Compound & Case & Theory & Remark & Switching barrier [meV per formula unit] \\
\hline
wurtzite ZnO with Mg on 8.33% of the cation sites & stress-free, one quasi-random Zn44Mg4O48 cell, lowest unconstrained path found for polarization reversal in 48 formula units & HSE06 on r2SCAN+rVV10 geometries & not checked against measurements & 51.9 \\